Calculated properties

nickel bismuthide (P63/mmc, No. 194) was studied in a learned potential, Reuss's bound at 300 K, on a structure that the potential relaxed and DFT didn't, where its Reuss bulk modulus at 300 K from a machine-learning interatomic potential equals 91.4 GPa.
HfGeO4 (I41/a) was studied in a learned potential, Reuss's bound at 300 K, on a structure that the potential relaxed and DFT didn't, where its Reuss bulk modulus at 300 K from a machine-learning interatomic potential equals 240.0 GPa. Measurements on it find a bulk modulus of 242 GPa.
ScAl3Se6 (P-31c, No. 163) was studied in a learned potential, Reuss's bound at 300 K, on a structure that the potential relaxed and DFT didn't, where its Reuss bulk modulus at 300 K from a machine-learning interatomic potential equals 13.3 GPa.
Within a learned potential, Reuss's bound at 300 K, on a structure that the potential relaxed and DFT didn't, MgAs4 (P21/c, No. 14) is found to have a Reuss bulk modulus at 300 K from a machine-learning interatomic potential of 51.4 GPa.